isolated slab with 6 metal-atom layers built from bulk P21/c HfO₂ in the (1̄11) orientation, 2 Hf of the second cation layer replaced by Al, with 1 O vacancy, per 44 Å² cell, no adsorbates | PBEsol on r²SCAN+rVV10 geometries (remark: the same calculation in r2SCAN+rVV10 missed its lab check) | segregation energy E_seg relative to the slab centre (negative = favourable): -0.351 eV per Al
isolated slab with 6 metal-atom layers built from bulk P21/c ZrO₂ in the (1̄11) orientation, bare, doped with 1 Al for Zr and 1 interstitial H per 44 Å² cell, dopants in the second cation layer | r²SCAN on r²SCAN+rVV10 geometries (remark: the same calculation in r2SCAN+rVV10 missed its lab check) | segregation energy E_seg relative to the slab centre (negative = favourable): -0.232 eV per Al